Computed values

formula  functional  electronic density of states near the Fermi level (within about 0.4 eV) [states/eV per atom]
simple cubic silicon  DFT-r2SCAN  0.415